According to PBEsol ΔSCF on r2SCAN+rVV10 geometries, a C atom (bonded to 3 H and O) of intact adsorbed MeOH on clean (110) surface of tungsten (coverage 0.88 per nm²) (remark: not checked against measurements) has a core-level C 1s binding-energy shift (relative to C bonded to 3 H and O in gaseous MeOH, after adding the adsorbate-free surface's work function) of -1.12 eV.
At the HSE06 on r2SCAN+rVV10 geometries level, Ti-doped t-ZrO₂ (P42/nmc, 6.25% Ti on cation sites) (clamped to the polar phase's (111) plane at -3% biaxial strain, in its own lowest orientation, one quasi-random Zr30Ti2O64 cell) (remark: the same calculation in r2SCAN+rVV10 missed its lab check; the tetragonal cell is distorted, and is tetragonal only on average) shows a total energy relative to the ferroelectric orthorhombic (Pca2_1) film of -51.6 meV per formula unit.
At the rev-vdW-DF2 level, a single Ni adatom on Ru(0001), with a full layer of H in fcc hollows (remark: the same calculation in r2SCAN+rVV10 missed its lab check on metal adatoms; the program warned about an electronic state) shows an E_ads (vs. isolated atom, negative = bound) of -3.534 eV.
According to r²SCAN, vacant O site near the boundary between non-crystalline Al₂O₃ and non-crystalline In₃GaZn₂O₈ (4.2 Å into the amorphous Al2O3 from interface 2, at a site bonded to 3 Al, Fermi level at the VBM of amorphous In3GaZn2O8, against O2 molecules) (remark: one site in one model; not checked against measurements) has a formation energy (q = +1) of 3.93 eV and a formation energy (q = 0) of 6.45 eV.
At the a mean-field microkinetic model on rev-vdW-DF2 (worse than guessing on published processes) level, thermal ALD of CoAl on Al/Co-terminated CoAl(110) from Co(acac)2, then AlH3(N(CH3)3) (doses: 10 Pa for 2 s then 100 Pa for 10 s, with 5 s purges, acac: acetylacetonate) (remark: this model missed its lab check; the model has no sink for the precursor's carbon, so any that stays limits growth; the cycles deposit an excess of the co-reactant's metal, with solid Al2O3 favoured; the co-reactant alone keeps depositing its own metal) shows a net Al loading per cycle at T = 100 °C of 1.1e+06 atoms/nm², a net Co loading per cycle at T = 100 °C of 0.00 atoms/nm², a net Al loading per cycle at T = 200 °C of 83000 atoms/nm², a net Co loading per cycle at T = 200 °C of 0.00 atoms/nm², a net Al loading per cycle at T = 300 °C of 2e+06 atoms/nm² and a net Co loading per cycle at T = 300 °C of 0.012 atoms/nm².
According to r2SCAN-D4//PBE0-D3(BJ), the gas-phase reaction SiEt4 + H2O → SiEt3(OH) + C2H6 (remark: not checked against measurements; the barrier from the reactants' complex may be much higher) has a ΔH^‡ at 298 K for one step, referenced to isolated reactants of 189.1 kJ/mol.
According to transition-state theory on ωB97M-V//r2SCAN+rVV10, the reaction O-H* + Ru(chd)(CO)3 → O-Ru(CO)3(chd·H)* (Ru(chd)(CO)3 = tricarbonyl(1,3-cyclohexadiene)ruthenium) at a full inhibitor layer of trimethoxy(propyl)silane (bound by Si(nPr)(OMe)3 + H* → SiC5H13O2* + CH4O; 2.8 per nm²), less one molecule per cell, on amorphous SiO₂ film surface with an areal OH density of 4.1/nm² (1.45 nm² cell, gas at 10 Pa) (remark: not checked against measurements; one patch of a glass that a learned potential made; the slab has a lower form; with estimated vibrations) has a log10 of the rate constant from the adsorbed state in s⁻¹ at 250 °C of -0.9.
At the r²SCAN level, a free-standing 3.13 nm thick (100) film of RhAl in Pm-3m (21 atomic layers, both faces Al-terminated, 300 K, current along [010]) (remark: not checked against measurements; magnetic here, unlike the bulk, perhaps spuriously) shows a ballistic-limit G/W of 20.7 G₀/nm, a ballistic conductance per unit area of 0.512 ×10¹⁵ S/m², a ballistic conductance per unit area normalised by its bulk value of 1.09, a CRTA conductivity divided by the bulk value at identical τ of 0.934 and a fraction of the ballistic conductance carried by the more conductive spin channel of 50 %.
At the rev-vdW-DF2//r2SCAN+rVV10 level, hydroxylated α-Al₂O₃(0001) (15.3 bridging OH per nm²) with adsorbed MoCl₅ (coverage 0.73 per nm², reacted: MoOHCl5 (with OH from the surface, unbound)) (remark: not checked against measurements; other products may be lower) shows an energy change on reactive adsorption of the gas-phase molecule (negative if exothermic) of -1.19 eV.
According to transition-state theory on r2SCAN+rVV10, the reaction [C5H4N]* + Ru(tmm)(CO)3 → [C5H4N]Ru(tmm)(CO)2* + CO (Ru(tmm)(CO)3 = tricarbonyl(trimethylenemethane)ruthenium) at a full inhibitor layer of pyridine (bound by pyridine → C5H4N* + H*; 3.8 per nm²) on bare TiSi₂(001) in the C54 phase (1.57 nm² cell, gas at 10 Pa) (remark: not checked against measurements; from a constrained structure, not a true saddle; the final products' energy is unknown; the slab has a lower form; with estimated vibrations) has a log10 of the net turnover frequency in s⁻¹ at 150 °C, neglecting competing reactions of -45.5, a log10 of the net turnover frequency in s⁻¹ at 250 °C, neglecting competing reactions of -37.3 and a log10 of the net turnover frequency in s⁻¹ at 350 °C, neglecting competing reactions of -31.6.
At the HSE06 level, Ir on Zr's site in ZrSiO4 in I41/amd (with the pure elements as reservoirs) (remark: a hybrid suits this metal reservoir poorly; not checked against measurements) shows a defect formation energy at mid-gap of 11.62 eV, a most stable charge state with the Fermi level at midgap of -1 e, an E_form at the VBM (q = +2) of 10.10 eV, an E_form at the VBM (q = +1) of 10.53 eV, an E_form at the VBM (q = 0) of 12.30 eV and an E_form at the VBM (q = -1) of 14.84 eV.
According to r²SCAN, H interstitial in amorphous Ga-Zn-O (Ga:Zn = 2:1) (charge -1, with H bonded to Ga at 1.55 Å, and 2.37 Å from the nearest O) (remark: a learned potential made the glass; this method's wavenumbers just missed their lab check) has a wavenumber of the stiffest harmonic H mode of 2038 cm⁻¹ and a net Bader charge of H of -0.42 e.
At the DD-PBE0 on HSE06 geometries level, an As-for-Al substitution (As_Al) in wurtzite AlN (charge -3, spin 1/2, about C1 symmetry, nucleus: Al with 4 N at 1.87 to 1.95 Å and 1 As at 2.52 Å, 2.52 Å from the atom with the most spin) (remark: this charge is never the stable one) shows a ²⁷Al C_Q of -4.61 MHz and a N↑ − N↓ in the atom's Voronoi cell of 0.088 electrons.
At the binary-encounter-Bethe (BEB) theory on Hartree-Fock orbitals with an ωB97M-V threshold level, gaseous Ru(PF3)3 (name: tris(trifluorophosphine)ruthenium) (remark: not checked against measurements; Hartree-Fock's electronic state may differ from DFT's; a ground state's spin is unsure) shows a total ionization cross section at an incident electron energy of 70 eV of 18.5 Å², a total ionization cross section at an incident electron energy of 100 eV of 19.7 Å², a total ionization cross section at an incident electron energy of 200 eV of 17.8 Å², a total ionization cross section at an incident electron energy of 500 eV of 11.6 Å² and a total ionization cross section at an incident electron energy of 1000 eV of 7.39 Å².
According to RPBE on r2SCAN+rVV10 geometries, one Nb atom on free-standing pristine monolayer GaS (remark: the same calculation in r2SCAN+rVV10 missed its lab check; the top is a crossing of two electronic states; the highest hop lies on one face, not in the crossing) has a saddle-point energy for permeation relative to the free atom of -0.92 eV.
At the HSE06 on r2SCAN geometries level, an O atom (bonded to 2 In, 1 Ga and 1 Zn at 1.85 to 2.28 Å) in amorphous In-Ga-Zn oxide (In:Ga:Zn = 2:2:1) (defect-free, quenched sample 3) (remark: such values missed their lab check; a learned potential made the glass) shows a ¹⁷O quadrupole coupling C_Q (eQV_zz/h) of 3.01 MHz.
At the r2SCAN with semicore states level, a Ga atom (bonded to 6 O at 1.93 to 2.22 Å) in glassy Ga₂O₃ (defect-free, quenched sample 3) (remark: such values missed their lab check; a learned potential made the glass) shows a C_Q(⁷¹Ga) of -17.8 MHz.
According to rev-vdW-DF2, the bond-breaking step that turns adsorbed N(CH₃)₃ into adsorbed CH₃N(CH₂)CH₃ plus hydrogen adatom on Al/Ni-terminated NiAl(110) has a C-H separation at the saddle point for the dissociating bond of 1.55 angstrom, a TS imaginary mode frequency with a frozen slab (absolute value) of 1034 cm⁻¹, a Bader charge on the adsorbate in the transition state (net) of -0.41 e and a ΔE_ZPE‡ for the forward reaction of -0.17 eV.
At the ωB97M(2)//PBE0-D3(BJ) level, the gas-phase reaction GaMe2(iPr) → GaMe2 + iPr (remark: not checked against measurements) shows a reaction enthalpy for bond cleavage at 298 K of 283.9 kJ/mol.
At the r2SCAN + Boltzmann transport with a constant mean free path level, cubic PdP₃ in Im-3, cubic (r2SCAN structure) (remark: this method missed its lab check) shows a Hall carrier concentration n_H at 295 K (from the magnitude of the mean R_H) of 1.45 ×10²² cm⁻³ and a μ_H/λ at 295 K (mean free path λ in nm) of 1.75 cm²/Vs.
At the LAK on r2SCAN geometries level, a Zn atom (bonded to 5 O; 2.67 Å from the defect) at an O vacancy holding two H (charge +2; as one H on metal and a hydroxyl; the missing O was bonded to 2 Ga and 1 Zn; nearest metals Ga at 1.8 Å, Zn at 1.9 Å, Ga at 2.0 Å, Ga at 3.2 Å and Ga at 3.4 Å) in a-In–Ga–Zn–O with cation ratio In:Ga:Zn = 1:1:4 (remark: such values missed their lab check; a learned potential made the glass) shows a C_Q (e²qQ/h) of ⁶⁷Zn of 9.0 MHz.
According to transition-state theory on optB88-vdW//r2SCAN+rVV10, the reaction WCl5 → WCl4* + Cl* at a full inhibitor layer of bis(dimethylamino)dimethylsilane (bound by SiMe2(NMe2)2 → SiC4H12N* + C2H6N*; 1.1 per nm²), less one molecule per cell, on pristine TiN(100) (1.78 nm² cell, gas at 10 Pa) (remark: not checked against measurements; its electronic state is in doubt; the product can fall back, so it assumes a further step that takes 1 s; with estimated vibrations) has a log10 of the net turnover frequency in s⁻¹ at 250 °C, neglecting competing reactions of 0.9, a log10 of the net turnover frequency in s⁻¹ at 400 °C, neglecting competing reactions of 0.8 and a log10 of the net turnover frequency in s⁻¹ at 550 °C, neglecting competing reactions of 0.9.
According to LAK on r2SCAN geometries, an In atom (bonded to 5 O; 3.19 Å from the defect) at interstitial H (charge +1; as a hydroxyl; nearest metals Ga at 2.4 Å, In at 2.7 Å, Ga at 2.8 Å, Ga at 3.0 Å and In at 3.2 Å) in amorphous ternary oxide containing indium and gallium in a mole ratio of 2 to 1 (remark: such values missed their lab check, which had only other elements; a learned potential made the glass) has a nuclear quadrupole interaction constant C_Q(¹¹⁵In) of -206 MHz.
At the r2SCAN-D4/SMD//B3LYP-D4 level, the aqueous cleavage of the Si-O bond of SiF3-OPO(OH)2 (a cluster model of phosphosilicate glass) by water (helped by H3PO4) (3 further explicit waters, etchant at 1 mol/L, associative path) (remark: this method missed its lab check; the change with temperature is unreliable) shows a log10 k (Eyring, per bond, k in s⁻¹, 80 °C, 1 M etchant) of 9.6 and a log10 k (Eyring, per bond, k in s⁻¹, 160 °C, 1 M etchant) of 10.2.
At the r2SCAN + Landauer transport level, the Σ3 (112)[1-10] symmetric tilt grain boundary in fcc Cu (remark: this method missed its lab check) shows a specific resistance (resistance × area) of 0.105 fΩ m², a mean electron reflectivity of 10.6 % and a G/A (Landauer) of 1.008 ×10¹⁵ S/m².
At the B3LYP-D4/C-PCM level, transition state 3 in the aqueous-phase Si–O scission of the SiO₂ model cluster Si(OSiH₃)F₂-OSiH₃ by HF (6 further explicit waters, etchant at 1 mol/L, associative path; at this point: H transfer) shows a r(Si–O_leaving) of 1.810 angstrom and a modulus of the imaginary frequency ω_i of 309 cm⁻¹.
At the r²SCAN level, C_N at the inversion domain boundary with the IDB* structure on the (10-10) plane in hexagonal InN in P6₃mc, hexagonal (charge -1) (remark: not checked against measurements) shows a segregation energy at the site closest to the fault plane (negative = bound) of 0.147 eV and a segregation energy at the lowest-energy site near the fault (negative = bound) of -0.039 eV.
At the optB88-vdW//r2SCAN+rVV10 level, the reaction Si-H* + aniline → Si-NHPh* + H2 on Si(100)-(2×1), with one NH2 and one H on each dimer, and every NH2 on the same side of the row (1.18 nm² cell) (remark: not checked against measurements) shows an adsorbed-product state energy with respect to the isolated reactants of -0.70 eV, a net reaction energy with reactants and products at infinite separation of -0.65 eV and a gaseous product desorption energy of 0.06 eV.
At the r2SCAN+rVV10//rev-vdW-DF2 level, CNH₂* on Co/Si-terminated CoSi(100) (remark: the same calculation in rev-vdW-DF2 missed its lab check; the slab's lower magnetic state isn't used) shows a ΔE_f (vs. CH₄(g), NH₃(g), H₂(g)) of 1.79 eV.
According to ωB97X-D3(BJ), gaseous Ru(Me-amd)2(CO)⁻ (doublet, rearranged, anion of: carbonylbis(N,N'-dimethylacetamidinato)ruthenium) has a Hirshfeld charge on Ru of 0.26 e and a Hirshfeld ρ_s(Ru) of 0.92.
At the rev-vdW-DF2//r2SCAN+rVV10 level, freestanding monolayer h-BN with adsorbed HF (coverage 0.74 per nm², intact) (remark: not checked against measurements) shows an E_ads (negative for stable adsorption) of -0.20 eV.
At the RPBE//rev-vdW-DF2 level, CH₃F(ads) on Rh(211) (remark: the same calculation in rev-vdW-DF2 missed its lab check) shows an adsorption energy (negative values indicate binding) of 0.06 eV and a ΔE_f (vs. CH₄(g), HF(g), H₂(g)) of 1.27 eV.